Calculated properties

When a (010)-oriented GaTi2Si surface (Pmc21, orthorhombic) (15.3 Å thick film) is calculated with PBE, the surface energy is 2.1 J/m². When the (10-11) surface of Ba2N (R-3m) (13.4 Å film) is calculated with PET-MAD-S 1.6 (machine-learned potential), the surface energy is 0.3 J/m².